PBEsol run on Si3CO8 (C2) finished: atomic volume = 11.7 Å^3/atom
PBEsol run on bismuth antimonate (Cmmm) finished: E_f = -1.36 eV atom⁻¹